Calculated properties

With r²SCAN+rVV10, we obtain for an isolated C adatom on the bare ZrN(100) surface (remark: the program warned about an electronic state) a shortest adatom–N bond length at the global-minimum site of 1.38 Å, an adsorption height at the most stable site, measured from the clean surface's topmost atom of 1.05 Å, a Bader partial charge at the energetically preferred site of -0.64 e and an absolute Hirshfeld spin moment of the adatom at its most stable site of 0.00 Bohr magnetons. Calculations on an isolated W atom on Ru(0001) precovered with 1/4 monolayer of N with GGA-PBEsol (remark: the added element's arrangement is assumed) yield a shortest adatom–N bond length at the global-minimum site of 1.88 Å, an adsorption height at the most stable site, measured from the clean surface's topmost atom of 0.82 Å, a Bader partial charge at the energetically preferred site of 0.83 e and an absolute Hirshfeld spin moment of the adatom at its most stable site of 0.00 Bohr magnetons.